First-principles data

PBEsol gives ordered GaP0.8As0.2 (R3m) ([1-100] axis strained by +1.6%, remaining dimensions unchanged) a mean distance to the nearest neighbour of 2.369 Å, a shortest distance from Ga to its first shell of neighbours of 2.358 Å and a longest distance from Ga to its first shell of neighbours of 2.451 Å.
GFN1-xTB (tight binding) predicts that Al6As3NP2 (P31m) has a lowest optical phonon at the zone centre (negative if imaginary) of 68.97 cm⁻¹.